Simulation summary

| Formula | System | Method | Remark | Result |
|---|---|---|---|---|
| unsupported (010) nanosheet comprising 6 cationic layers of m-Hf₀.₅Zr₀.₅O₂ (P21/c) | alternating Hf/Zr atomic layers, clean surfaces | one-shot HSE06 on r2SCAN+rVV10 orbitals and geometries | not checked against measurements; the k-mesh can miss a band edge | ionization energy averaged over both surfaces 9.00 eV; electron affinity referenced to the mean vacuum level of the two surfaces 3.67 eV; calculated band-gap energy (counting any surface states) 5.3 eV |
| a free-standing (111) film of 5 cation layers cut from polar orthorhombic (Pca21) ZrO2 | polar axis c, 1×2 cell, with 1 × (F⁻ added on the positive face and O replaced by F on the negative face) per 92 Å² cell | r2SCAN+rVV10 | the same calculation in HSE06 missed its lab check; the k-mesh can miss a band edge | bulk-referenced ionization potential of the positively polarized surface 7.16 eV; E_vac − E_VBM(bulk) at the negative polar surface 7.68 eV |
| unsupported 6-cation-layer HfO₂ (110) slab cleaved from the tetragonal P42/nmc phase | -3% biaxially strained bare slab, indexed to a 3.6 × 3.6 × 5.2 Å cell | r2SCAN+rVV10 | the same calculation in HSE06 missed its lab check; it may have no barrier to the lower form; only metastable; the k-mesh can miss a band edge | E_vac − E_VBM(bulk) averaged over both surfaces 8.43 eV |